[PBEsol+DMFT] Cu1 Ni1 Pd1 Sn1 (space group Pmmm): largest screened d-shell local moment in the paramagnetic phase = 0.077 μ_B, largest instantaneous d-electron local moment = 0.966 μ_B
[PBEsol+DMFT] ScNiGa2 (space group Cmcm), (010) surface, 4.7 Å film: largest screened d-shell local moment in the paramagnetic phase = 0.091 μ_B, largest instantaneous d-electron local moment = 1.005 μ_B, quasiparticle mass renormalization = 1.130
[PBEsol+DMFT] tetragonal spinel ZnV2O4: largest screened d-shell local moment in the paramagnetic phase = 1.877 μ_B, largest instantaneous d-electron local moment = 2.128 μ_B
[PBEsol+DMFT] stibnite antimony(III) sulfide (space group Pnma), vanadium-on-Sb substitution (3-fold site), 6.25% V: largest screened d-shell local moment in the paramagnetic phase = 2.118 μ_B, largest instantaneous d-electron local moment = 2.411 μ_B
[PBEsol+DMFT] Fe13 Ge3 (space group Pm-3m): largest screened d-shell local moment in the paramagnetic phase = 2.311 μ_B, largest instantaneous d-electron local moment = 2.573 μ_B
[PBEsol+DMFT] copper(II) metasilicate (space group Pmma) (remark: not the ground state): largest screened d-shell local moment in the paramagnetic phase = 0.857 μ_B, largest instantaneous d-electron local moment = 0.937 μ_B
[PBEsol+DMFT] Ga1 Ge1 Mn1 (space group P4/nmm), Cr-on-Mn substitution (Cr_Mn), 1 in 8: largest screened d-shell local moment in the paramagnetic phase = 1.991 μ_B, largest instantaneous d-electron local moment = 2.607 μ_B
[PBEsol+DMFT] Mg1 Ni1 P1 (space group P4/nmm), (100) surface, 11.3 Å film: largest screened d-shell local moment in the paramagnetic phase = 0.102 μ_B, largest instantaneous d-electron local moment = 0.958 μ_B, quasiparticle mass renormalization = 1.248
[PBEsol+DMFT] cobalt phosphosulphide (space group Pmn21): largest screened d-shell local moment in the paramagnetic phase = 0.024 μ_B, largest instantaneous d-electron local moment = 1.285 μ_B
[PBEsol+DMFT] Fe4 Ga2 Ni1 (space group R-3m), neutral vacant Ga site (Va_Ga), 28-atom cell: largest screened d-shell local moment in the paramagnetic phase = 2.175 μ_B, largest instantaneous d-electron local moment = 2.570 μ_B
[PBEsol+DMFT] MAX-phase Ti2GaC, Br-on-C substitution (Br_C), 1 in 8: largest screened d-shell local moment in the paramagnetic phase = 0.144 μ_B, largest instantaneous d-electron local moment = 1.606 μ_B
[PBEsol+DMFT] Te4 Ti2 Zr1 (space group C2/m): largest screened d-shell local moment in the paramagnetic phase = 0.444 μ_B, largest instantaneous d-electron local moment = 1.701 μ_B, quasiparticle mass renormalization = 1.346
[PBEsol+DMFT] V12NiSi3 (space group Pmmm): largest screened d-shell local moment in the paramagnetic phase = 0.350 μ_B, largest instantaneous d-electron local moment = 1.896 μ_B
[PBEsol+DMFT] HfPtSi (space group Pnma), Mn substituting for Si, 1 in 8: largest screened d-shell local moment in the paramagnetic phase = 3.967 μ_B, largest instantaneous d-electron local moment = 4.116 μ_B
[PBEsol+DMFT] Ga2 Ti1 Zr2 (space group P4/mbm), (100) surface, 3.5 Å film: largest screened d-shell local moment in the paramagnetic phase = 1.335 μ_B, largest instantaneous d-electron local moment = 1.990 μ_B, quasiparticle mass renormalization = 1.697
[PBEsol+DMFT] Co8 Pt3 (space group C2/m), (100) surface, 3.9 Å film: largest screened d-shell local moment in the paramagnetic phase = 1.815 μ_B, largest instantaneous d-electron local moment = 1.975 μ_B